hexagonal SiC (carborundum) (P6₃mc, no. 186), stacking fault denoted (1,2) in Zhdanov's notation, lying in the (0001) plane, 4H stacking, Zhdanov indices ordered towards the Si-face side | DFT (r2SCAN) | expansion normal to the fault plane 0.003 Å | −eΔφ across the fault, going toward the cation face (φ = electrostatic potential) 0.061 eV
cubic GaSb (gallium(III) antimonide) (F4̄3m, no. 216), antiphase boundary with (112) as its boundary plane, averaged over two nonequivalent interfaces | DFT (r2SCAN) | expansion normal to the fault plane 0.014 Å
cubic W (wolfram) (Im3̄m, no. 229), (112) coherent twin boundary, 2% in-plane biaxial compression | DFT (r2SCAN) (remark: rough) | expansion normal to the fault plane 0.10 Å
hexagonal Os (osmium) (P6₃/mmc, no. 194), (0001) I2 intrinsic stacking fault | DFT (r2SCAN) (remark: rough) | expansion normal to the fault plane 0.08 Å